Formula & System & Functional & Remark & Result \\
\hline
unsupported 12-cation-layer (011) slab cleaved from ferroelectric o-HfO$_{2}$ (Pca21) & c as polar axis, positive polar surface functionalized with OH⁻ and negative one with H⁺, areal density 1 per 37 Å² each & r2SCAN+rVV10 & not checked against measurements & interlayer spacing between cation layers 7 and 8 (numbered from the positively polarized surface) 1.769 Å; interlayer spacing between cation layers 8 and 9 (numbered from the positively polarized surface) 1.791 Å; interlayer spacing between cation layers 9 and 10 (numbered from the positively polarized surface) 1.752 Å; interlayer spacing between cation layers 10 and 11 (numbered from the positively polarized surface) 1.855 Å; interlayer spacing between cation layers 11 and 12 (numbered from the positively polarized surface) 1.606 Å \\
unsupported 8-cation-layer (101) slab cleaved from ferroelectric o-Hf$_{0.5}$Zr$_{0.5}$O$_{2}$ (Pca21) & polar axis c, Hf and Zr in alternate planes, in-plane lattice relaxed, with areas as cut, with 1 × (OH⁻ added on the positive face and H⁺ added on the negative face) per 37 Å² cell & r2SCAN+rVV10 & not checked against measurements & interlayer spacing between cation layers 7 and 8 (numbered from the positively polarized surface) 1.651 Å \\
unsupported 8-cation-layer (101) slab cleaved from ferroelectric o-ZrO$_{2}$ (Pca21) & c as the polar axis, O exchanged for F on the negative surface and F⁻ adsorbed on the positive surface, 1 of each per 1×2 cell of area 74 Å² & r2SCAN+rVV10 & not checked against measurements & interlayer spacing between cation layers 7 and 8 (numbered from the positively polarized surface) 1.637 Å \\
free-standing wurtzite (P6_3mc) GaN(11$\bar{2}$0) slab with 10 cation layers & 3 H$_{2}$O(ads) per side per cell, cell area 29 Å² & r2SCAN+rVV10 & not checked against measurements; some molecules are loosely bound and turn easily; sensitive to the arrangement of H & interlayer spacing between cation layers 7 and 8 (numbered from the surface with the higher vacuum level) 1.603 Å; interlayer spacing between cation layers 8 and 9 (numbered from the surface with the higher vacuum level) 1.566 Å; interlayer spacing between cation layers 9 and 10 (numbered from the surface with the higher vacuum level) 1.635 Å \\